Calculated properties

Q: What does r2SCAN, harmonic give for Tb4PtZn3 in P4/mmm?
A: The largest vibrational wavenumber at the Brillouin-zone centre (r2SCAN, LO shift omitted) is 140 cm^-1, the r2SCAN imaginary soft-mode frequency (most negative value, 0 if none) is -13 cm^-1, the minimum optical phonon frequency at q = 0 (r2SCAN, imaginary given as negative) is 47 cm^-1, the maximum phonon wavenumber at the r2SCAN level is 150 cm^-1 and the ω_min at cell-doubling q-points (r2SCAN, negative if imaginary) is -13 cm^-1.

Q: What does r2SCAN, harmonic give for Au4Cd9 in I4/mmm?
A: The largest vibrational wavenumber at the Brillouin-zone centre (r2SCAN, LO shift omitted) is 154 cm^-1, the r2SCAN imaginary soft-mode frequency (most negative value, 0 if none) is -17 cm^-1, the minimum optical phonon frequency at q = 0 (r2SCAN, imaginary given as negative) is 34 cm^-1, the maximum phonon wavenumber at the r2SCAN level is 168 cm^-1 and the ω_min at cell-doubling q-points (r2SCAN, negative if imaginary) is -17 cm^-1.

Task: estimate the r2SCAN, harmonic result for Ni6Ge2B in P-62m.
Answer: largest vibrational wavenumber at the Brillouin-zone centre (r2SCAN, LO shift omitted) 559 cm^-1, r2SCAN imaginary soft-mode frequency (most negative value, 0 if none) -23 cm^-1, minimum optical phonon frequency at q = 0 (r2SCAN, imaginary given as negative) 128 cm^-1, maximum phonon wavenumber at the r2SCAN level 628 cm^-1 and ω_min at cell-doubling q-points (r2SCAN, negative if imaginary) -23 cm^-1

Task: estimate the r2SCAN, harmonic result for NaPaO3 in Pm-3m.
Answer: largest vibrational wavenumber at the Brillouin-zone centre (r2SCAN, LO shift omitted) 480 cm^-1, r2SCAN imaginary soft-mode frequency (most negative value, 0 if none) -147 cm^-1, lowest zone-center optical phonon frequency (r2SCAN, negative if imaginary) -90.7 cm^-1, maximum phonon wavenumber at the r2SCAN level 851 cm^-1, ω_min at cell-doubling q-points (r2SCAN, negative if imaginary) -147 cm^-1 and frequency of the octahedral rotation mode with the r²SCAN functional (negative means imaginary) -147 cm^-1

Q: What does harmonic phonons (r2SCAN, with PBEsol+U's Born charges) give for In2V2O7 in C2/m?
A: The largest vibrational wavenumber at the Brillouin-zone centre (r2SCAN, LO shift omitted) is 789 cm^-1, the ω_min at cell-doubling q-points (r2SCAN, negative if imaginary) is 58 cm^-1, the r2SCAN imaginary soft-mode frequency (most negative value, 0 if none) is 0 cm^-1, the maximum phonon wavenumber at the r2SCAN level is 866 cm^-1, the average phonon frequency (r2SCAN) is 365 cm^-1 and the ratio of the frequencies just above and just below the lowest phonon gap in r2SCAN (1 for a gapless spectrum) is 1.

Q: What does r2SCAN, harmonic give for orthorhombic LaYO3 in Pnma?
A: The largest vibrational wavenumber at the Brillouin-zone centre (r2SCAN, LO shift omitted) is 608 cm^-1, the r2SCAN imaginary soft-mode frequency (most negative value, 0 if none) is -15 cm^-1, the minimum optical phonon frequency at q = 0 (r2SCAN, imaginary given as negative) is 64 cm^-1, the maximum phonon wavenumber at the r2SCAN level is 612 cm^-1 and the ω_min at cell-doubling q-points (r2SCAN, negative if imaginary) is -15 cm^-1.

Task: estimate the r2SCAN, harmonic result for CeRh4Zn3 in R-3m.
Answer: largest vibrational wavenumber at the Brillouin-zone centre (r2SCAN, LO shift omitted) 225 cm^-1, r2SCAN imaginary soft-mode frequency (most negative value, 0 if none) -14 cm^-1, minimum optical phonon frequency at q = 0 (r2SCAN, imaginary given as negative) 62 cm^-1, maximum phonon wavenumber at the r2SCAN level 228 cm^-1 and ω_min at cell-doubling q-points (r2SCAN, negative if imaginary) -14 cm^-1